Crystal; Symmetry; Case; Functional; Remark; Result; observed
tetragonal Pd2CuIn; I4/mmm, no. 139; (100) face, 4.1 Å film; HSE; doubtful: it includes the strain energy of another functional's geometry; surface energy 1.33 J/m2; -
L1₁-ordered PtCu; -; Cd_Pt center, 12.5% Cd; HSE; -; density of states within about 0.4 eV of the Fermi level 0.337 states/eV per atom; -
monoclinic Zr2TiTe6; C2/m, no. 12; atomically thin sheet, 1 layer; LDA; -; density of states within about 0.2 eV of the Fermi level 0.360 states/eV per atom; -
Ge4SeTe3; Pm; Br substituting for Se, 1 in 4; GGA-PBEsol; -; calculated gap between filled and empty levels 0.000 eV; -
monoclinic Sr2UCu2S5; C2/m, no. 12; -; r²SCAN; -; largest spin moment on one atom 1.932 μB; -
monoclinic ordered Fr4HgAs1.5P0.5; Pm, no. 6; -; HSE; -; formation energy -0.40 eV/atom; -
Ta4W; -; (100)-cut slab, about 7 Å thick ({210} on the underlying cubic axes), with V for the outermost Ta; GGA-PBEsol; -; density of states within about 0.2 eV of the Fermi level 1.176 states/eV per atom; -
cubic MnRuNiAl; F-43m, no. 216; (110) face, 8.2 Å film; PBEsol+DMFT; -; "largest lasting moment of a d shell in the paramagnet 3.793 μB; largest instantaneous moment of a d shell 3.916 μB"; -
orthorhombic ordered In0.75Al0.25As; Amm2, no. 38; Pb_In center (site 1 of 2), 1 in 12; r²SCAN+rVV10+SOC; doubtful: it includes the strain energy of another functional's geometry; substitution energy 1.52 eV; -
tetragonal MgLi2SiSe4; I-42m, no. 121; -; r²SCAN; -; formation energy -1.12 eV/atom; -
K2RuOsO2Cl8; P-1; -; r²SCAN+D3(BJ); -; magnetic moment 0.13 μB/atom; -
tetragonal ordered Si0.5Sn0.5; I-4m2, no. 119; Mg_Sn center (next to 4 Sn), 1 in 25; r²SCAN; -; "lattice constant a 4.186 Å; lattice constant c 30.79 Å; mean distance from the doped site to its 4 nearest neighbours 2.728 Å; change in volume per atom -0.383 %"; -
MgCd5Te6; P-4m2; neutral Cd interstitial, 24-atom cell; DD-r²SCANH; -; calculated gap between filled and empty levels 0.000 eV; -
AgCrTiS4; P2/m; -; OFR2; -; largest spin moment on one atom 2.825 μB; -
trigonal Mg2Pd3Sb; P-3m1, no. 164; -; r²SCAN; -; "lattice constant a 4.534 Å; lattice constant c 11.18 Å; density 8.170 g/cm³; mean distance to the nearest neighbour 2.744 Å; shortest distance between two atoms 2.705 Å"; -
tetragonal Sc3Cu2Al; P4/mmm, no. 123; -; BLYP; -; density of states within about 0.4 eV of the Fermi level 0.773 states/eV per atom; -
rhombohedral TaS2; R-3m, no. 166; Rh_Ta center, 1 in 8; rVV10; -; density of states within about 0.4 eV of the Fermi level 0.454 states/eV per atom; -
CsRbLi2Mo2O8; P3; -; GGA-PBEsol; -; "mean electronic relative permittivity 2.736; long-wavelength refractive index (mean over directions) 1.654; birefringence (extraordinary less ordinary index) 0.004"; -
Mg3Cd3S4Te2; P3m1; Sb substituting for Te (next to 3 Cd and 1 Mg), 1 in 8; LDA; doubtful: the moment doesn't fit the electron count, so bands are partly filled on this k-mesh; "net spin moment of the cell 0.673 μB; largest spin moment on one atom 0.135 μB"; -
cubic CsInBr3; Fm-3m, no. 225; (110) face, 8.0 Å film; HSE; -; ionization potential 6.28 eV; -
Ba2LuScAu2Te6; C2/m; -; AM05; -; hole mass (harmonic mean over directions) 0.243 m_e; -
triclinic ordered Al0.25Ga0.75BiS2; P-1, no. 2; -; GGA-PBEsol; -; "density 6.251 g/cm³; mean distance to the nearest neighbour 2.498 Å; lattice constant a 7.022 Å; lattice constant b 7.068 Å; lattice constant c 8.423 Å; mean distance from Al to its 6 nearest neighbours 2.410 Å"; -
monoclinic Y4SnPTe2; P2/m, no. 10; V_P^0 center, 32-atom cell, from the pure elements; r²SCAN; -; formation energy 4.57 eV; -
monoclinic Pb3Sn2Se4Te; Cm, no. 8; Ga_Pb center (site 1 of 3), 1 in 9; r²SCAN; doubtful: the cells may differ in a second way, such as a distortion that only some of them made, so their differences needn't come from the stated change; "lattice constant a 7.665 Å; lattice constant b 4.326 Å; lattice constant c 17.90 Å; mean distance from the doped site to its 6 nearest neighbours 3.030 Å; change in volume per atom -0.644 %"; -
Al2PAs; P3m1; Si substituting for Al (site 5 of 8), 1 in 32; r²SCAN+rVV10; doubtful: the moment doesn't fit the electron count, so bands are partly filled on this k-mesh; "net spin moment of the cell 0.778 μB; largest spin moment on one atom 0.117 μB"; -
trigonal SrLa2; P-3m1, no. 164; (10-11) face, 9.3 Å film; r²SCAN; -; calculated band gap 0.00 eV; -
hexagonal NbPtGe; P-6m2, no. 187; -; MS-PBEl; -; "density of states within about 0.2 eV of the Fermi level 0.691 states/eV per atom; mean Fermi velocity 3.712 10⁵ m/s"; -
tetragonal CuAl2AsSe2; I-4m2, no. 119; (100) face, 3.9 Å film; r²SCAN; -; ionization potential 4.90 eV; -
trigonal TiPt4S10; P-3m1, no. 164; V_Pt^0 center (site 2 of 2), 45-atom cell, from the pure elements; HSE06+D3(BJ); doubtful: it includes the strain energy of another functional's geometry; formation energy 6.19 eV; -
hexagonal HfOsAs; P-62m, no. 189; -; MACE-MPA-0 (machine-learned potential); -; formation energy -0.57 eV/atom; -
orthorhombic BaTiO3; C2221, no. 20; Lu_Ba center (site 1 of 2), 1 in 6; HSE; doubtful: the k-mesh, or the interpolation on it, may be too coarse; "calculated widest gap near the Fermi level 3.424 eV; net spin moment of the cell 0.500 μB; largest spin moment on one atom 0.141 μB"; undoped BaTiO3 (perovskite, P4mm): band gap = 3.3 eV (approximate)
hexagonal Ti4N2AsSb; P-6m2, no. 187; -; GGA-PBEsol; -; density of states within about 0.4 eV of the Fermi level 0.524 states/eV per atom; -